Simulation summary

1. the reaction BH3* + Cl* → BH2* + HCl* on Rh(211): r2SCAN+rVV10//rev-vdW-DF2 (remark: the same calculation in rev-vdW-DF2 missed its lab check; probably too high; no saddle, and the path may rise further; the slab's lower magnetic state isn't used; a reactant or product has no intact minimum) peak energy of the proposed reaction pathway with respect to the separately adsorbed reactants 1.83 eV
2. step TiBr* + H* → Ti* + HBr* on the N/Ti-terminated TiN(100) surface: RPBE//rev-vdW-DF2 (remark: freeing the products takes more than this barrier; no saddle, and the path may rise further; a reactant or product has no intact minimum) peak energy of the proposed reaction pathway with respect to the separately adsorbed reactants 2.15 eV